1. BaNiSn3 in I4mm, under biaxial strain of +2% in the (001) plane: DFT-r2SCAN volume 26.3 Å³/atom
2. Ga2AlAsSb2 in P3m1: PET-MAD-S 1.6 (machine-learned potential) ΔHf -0.29 eV atom⁻¹